First-principles data

* NaTlCdF6 (No. 102): DFT-r2SCAN me* in the ab plane 0.60 m_0, electron effective mass along the c axis 0.56 m_0
* BaMg9Al3 (C2/m): DFT-r2SCAN bulk modulus 43 GPa
* Nb4Sn2C (Pbam): DFT-r2SCAN volume-normalized absorption cross section of a small nanosphere in water (400–700 nm) 13 μm²/μm³, volume-normalized absorption cross section of a small nanosphere in water (700–1350 nm) 4.9 μm²/μm³
* Li2SrOsCl8 (No. 2): r2SCAN+rVV10 theoretical direct band gap 0.78 eV, theoretical band gap with SOC 0.78 eV